Computed values

When Fe2PtMn9 in P4/mmm, tetragonal (+3% strain applied along the [100] axis) is calculated with DFT-PBE, the density of states within about 0.4 eV of the Fermi level is 1.436 states/eV per atom.

When germanium carbide in Cm, monoclinic is calculated with DFT-PBEsol, the shortest distance from Ge to another atom is 1.925 Å.